Calculated properties

## Ge (Fd-3m), ordered alloy with Pb on 1 of 16 Ge sites, neutral Ge15Pb cell of symmetry F-43m
RPBE results
lattice constant a_avg expressed for the parent unit cell: 5.908 Å

## RuO4 adsorbed on amorphous InGaZnO4 with 6.9 OH per nm², coverage 0.86 per nm², intact
ωB97M-V//r2SCAN+rVV10 results
remark: not checked against measurements; one small patch, and a learned potential made the glass; the surface is metastable, as it has a lower form
E_slab+ads − E_slab − E_ads,free: -0.74 eV

## adsorbate-free Cu(111), C atom (bonded to 3 H and C; one of 4 alike) of intact adsorbed SiH3(NiPr2), coverage 1.14 per nm²
PBEsol ΔSCF on r2SCAN+rVV10 geometries results
remark: its lab check passed, but had no case like this; at best metastable, as a reacted form is lower; the hole is probably overscreened in this small cell
C 1s binding energy (referenced to the Fermi level, calibrated to one measured line): 284.51 eV

## an isolated pair of neutral Sc and Hf atoms, lowest electronic state found, spin-unrestricted
scalar-relativistic r2SCAN results
⟨S**2⟩ at r = 0.7 Å: 0.76
⟨S**2⟩ at r = 0.8 Å: 3.75
⟨S**2⟩ at r = 0.9 Å: 3.76
⟨S**2⟩ at r = 1 Å: 0.76
⟨S**2⟩ at r = 1.1 Å: 3.76
⟨S**2⟩ at r = 1.2 Å: 3.76

## rutile cell of 16 TiO₂ formula units with 2 Ti replaced with Al and 1 O atom removed, lowest arrangement found, (001) film at -1% biaxial strain, space group Fmm2
r2SCAN+rVV10 results
remark: not checked against measurements; the rutile cell can't hold a distortion that may lower it
average Al–ligand bond length: 1.895 Å
minimum bond length around Al: 1.868 Å
ECN of Al: 6
largest deviation of Al from its ideal lattice site: 0.07 Å
average Ti–ligand bond length: 1.931 Å
minimum bond length around Ti: 1.757 Å

## amorphous Al2O3 on monolayer MoS2, S atom (bonded to 3 Mo at 2.38 to 2.40 Å; 3.2 Å from the defect's centre; 1.5 Å into the monolayer MoS2 from the interface) at an O dangling bond (backed by one Al) (charge -1; 1.3 Å into the amorphous Al2O3 from the interface) in a stack
PBEsol ΔSCF on HSE06+D3(BJ) geometries results
remark: atoms' shifts narrowly missed their lab check; one small model of the interface
core-level S 2p binding-energy shift (relative to the mean line inside the monolayer MoS2 without the defect): -0.06 eV
initial-state part of the S 2p shift (relative to the mean line inside the monolayer MoS2 without the defect): -0.10 eV
final-state (screening) part of the S 2p shift (relative to the mean line inside the monolayer MoS2 without the defect): 0.04 eV

## gaseous Zr(NCO)4, name: tetrakis(isocyanato)zirconium
ωB97M-V//ωB97X-D3(BJ) results
ΔE_relax (cation, neutral geometry → cation geometry): -0.48 eV
E(anion//anion) − E(anion//neutral): -0.58 eV

## GaAs, sodium at an interstitial site (Naᵢ), in the growth that favours it most, with chemical potentials relative to the elements of -0.61 eV for Na
r2SCAN with HSE06 band edges + a hydrogenic model with r2SCAN's band mass results
remark: a lower state may be missing; not checked against measurements
E_form at the VBM (q = 0): 1.90 eV

## clean W(110) compared with amorphous SiO₂ with an OH density of 4.1 nm⁻², initial uptake of HfCl4 after the inhibitor 2,2,6,6-tetramethyl-3,5-heptanedione (enol) (100 Pa; a layer with a one-molecule gap in each cell wherever it stays), precursor at 10 Pa
transition-state theory on optB88-vdW//r2SCAN+rVV10 (no better than guessing on published processes) results
remark: r2SCAN+rVV10 missed its lab check on sticking probabilities; first steps on ideal surfaces, not a film's selectivity; one patch of a glass that a learned potential made; the slab has a lower form; this approach missed its lab check on selectivity; uptake on SiO2 may be too low; uptake on W(110) may be too high
log10 of the uptake rate ratio of W(110) to SiO₂ at 150 °C: 0.0
log10 of the uptake rate ratio of W(110) to SiO₂ at 250 °C: 0.0
log10 of the uptake rate ratio of W(110) to SiO₂ at 350 °C: 0.0

## Al (Fm-3m), under a constant hydrostatic tension of 2 GPa, in tension along [111], other stresses relaxed, stress and strain counted from the hydrostatic state
r2SCAN results
remark: past the first instability in r2SCAN
minimum eigenvalue of the acoustic tensor at 17.5% tensile strain: 5.4 GPa

## otherwise H-covered Si(001)-2×1, reaction Si3H8(g) → Si3H7* + H* (dissociative adsorption) at the two atoms of one dimer (bare Si and bare Si), 2.36 nm² cell
HSE06-D3(BJ)//r2SCAN+rVV10 results
remark: not checked against measurements
energy change on reactant adsorption (adsorbed minus separated): -0.89 eV
E_rxn of the product vs. separated reactants: -2.87 eV

## restructured amorphous Si₃N₄ surface bearing NH₂ and NH following exchange of 1.7 NH₂ per nm² for chlorine, 1.16 nm² cell
r2SCAN+rVV10 results
remark: one patch of a glass that a learned potential made
mean net atomic charge (Bader) of added Cl with 1 Si neighbors: -0.80 e
mean bonded Cl-Si interatomic distance, added Cl attached to 1 Si: 2.105 Å